[r2SCAN] Ta2VC2Si (#107), Va_Si (q = 0) defect, 30-site supercell: electronic density of states near the Fermi level (within about 0.4 eV) = 0.371 states/eV per atom